First-principles data

When Pd$_{4}$CuNiIn$_{6}$ [I4/mmm, #139] is calculated with r2SCAN+rVV10, the atomic volume is 17 Å³ per atom.